Computed values

- LaCaCsBr6 (No. 149): r2SCAN+SOC calculated Eg 4.4 eV
- TeS2 (tellurium disulfide) (No. 5), at 3 GPa: hybrid DFT (HSE06) calculated Eg 1.5 eV
- BiMgAu (No. 166): DFT (PBEsol) calculated Eg 0.0 eV
- Pb2Mn (No. 140), strained +3% in shear between [110] and [001]: PBEsol+DMFT calculated Eg 0.0 eV